MACE-MPA-0 (machine-learned potential) gives Y<sub>4</sub>Ag<sub>4</sub>Se<sub>3</sub>STe<sub>4</sub> in Pm a bulk modulus of 51 GPa. PET-OMAD-S (machine-learned potential) predicts that Pd<sub>7</sub>CuAs<sub>2</sub> in I4/mmm has a bulk modulus of 164 GPa. MACE-MPA-0 (machine-learned potential) predicts that Co<sub>4</sub>ZnAl<sub>5</sub> in P4/mmm has a bulk modulus of 130 GPa. GGA-PBEsol predicts that Pt2AuGa2 in P4/mbm has a bulk modulus of 187 GPa. MACE-MPA-0 (machine-learned potential) predicts that Co3Pt4Ni in I4/mmm has a bulk modulus of 233 GPa. PET-OMat-S (machine-learned potential) gives Ti<sub>8</sub>Mn<sub>2</sub>Co<sub>5</sub>Rh in I4/mmm a bulk modulus of 165 GPa. MACE-MPA-0+D3(BJ) (machine-learned potential) gives BaMg<sub>2</sub>N<sub>2</sub>O<sub>8</sub> in P-3 a bulk modulus of 55 GPa. SevenNet-l3i5 (machine-learned potential) predicts that TiWP<sub>2</sub> in P-3m1 has a bulk modulus of 166 GPa.